With MS2, we obtain for MoSe8Sn3 in P3m1 (remark: doubtful: the average over energy may be far from the value at the Fermi level itself, and can even change the other way) an electronic DOS in a window of about ±0.4 eV centered on the Fermi energy of 0.266 states/eV per atom.

Calculations on S2Ta in P-6m2 (with the lattice vectors of TaSe2) with BEEF-vdW yield an electronic DOS in a window of about ±0.4 eV centered on the Fermi energy of 0.678 states/eV per atom.

Calculations on CrPd6In in P4/mmm with GAM yield an electronic DOS in a window of about ±0.4 eV centered on the Fermi energy of 0.892 states/eV per atom and a largest local spin magnetic moment μ_spin of 3.288 μ_B.

With r²SCAN+rVV10, we obtain for S7Sn3TaTe in P3m1 an electronic DOS in a window of about ±0.4 eV centered on the Fermi energy of 0.316 states/eV per atom.

Calculations on Ge4Si5C3 in P3m1 (+0.8% biaxial strain in the (0001) plane) with GFN1-xTB (tight binding) yield an electronic DOS in a window of about ±0.4 eV centered on the Fermi energy of 0.130 states/eV per atom, an elastic strain energy of 1.189 meV/atom and an average of the two in-plane principal stresses (tension taken as positive) of 1.424 GPa.

With HSE12s, we obtain for NbRu5CoAl5 in I-4m2 an electronic DOS in a window of about ±0.4 eV centered on the Fermi energy of 0.318 states/eV per atom.

Calculations on Al8Ta2W in C2/m (ε = -3% along [001], all other strain components zero) with AM05 yield an electronic DOS in a window of about ±0.4 eV centered on the Fermi energy of 0.377 states/eV per atom.

Calculations on SSe3V2 in Pmn2_1 (with the lattice vectors of Sn2SSe3) with rev-vdW-DF2 yield an electronic DOS in a window of about ±0.4 eV centered on the Fermi energy of 0.868 states/eV per atom, a spin polarization near E_F of 69.62 % and a largest local spin magnetic moment μ_spin of 1.435 μ_B.